Q: What does HSE06 hybrid DFT give for Li substituting for V in Mg2VO4 in Fd-3m (1 in 4)?
A: The net spin magnetic moment per cell is 0.000 Bohr magnetons and the largest atomic spin magnetic moment is 0.000 Bohr magnetons.

Task: estimate the r2SCAN+rVV10 result for Ge on the As site (site 2 of 3) in La2MnCo3As4 in P-4m2 (1-in-16 replacement) (remark: not the ground state).
Answer: net spin magnetic moment per cell 21.32 Bohr magnetons

Q: What does r2SCAN+D3(BJ) give for P on the C site in TiSiC2 in P-4m2 (P doping level: 12.5%)?
A: The net spin magnetic moment per cell is 0.984 Bohr magnetons and the largest atomic spin magnetic moment is 0.142 Bohr magnetons.

Task: estimate the r2SCAN meta-GGA result for Cd on the Cu site (site 1 of 2) in Cu2NiSnO4 in P2/m (1-in-8 replacement) (remark: doubtful: the moment doesn't fit the electron count, so bands are partly filled on this k-mesh).
Answer: net spin magnetic moment per cell 7.868 Bohr magnetons and largest atomic spin magnetic moment 1.657 Bohr magnetons

Task: estimate the DFT (PBEsol) result for a neutral H vacancy (site 1 of 2) in RbSiH3 in P21/m (30-atom cell).
Answer: net spin magnetic moment per cell 1 Bohr magnetons and largest atomic spin magnetic moment 0.082 Bohr magnetons

Task: estimate the DFT-LDA result for Os on the Fe site in TiNbFe4 in F-43m (1-in-16 replacement) (remark: doubtful: the result may owe much to the strain of another method's geometry).
Answer: net spin magnetic moment per cell 16.42 Bohr magnetons and largest atomic spin magnetic moment 1.361 Bohr magnetons

Task: estimate the mTASK result for a neutral Mn-on-As antisite (site 2 of 2) in MnHfAs2O8 in I-4m2 (36-atom cell) (remark: not the ground state).
Answer: net spin magnetic moment per cell 17 Bohr magnetons and largest atomic spin magnetic moment 4.716 Bohr magnetons

Task: estimate the DFT (PBEsol) result for a neutral Ir-on-Na antisite in NaRaIrH6 in F-43m (36-atom cell).
Answer: net spin magnetic moment per cell 1.997 Bohr magnetons and largest atomic spin magnetic moment 1.641 Bohr magnetons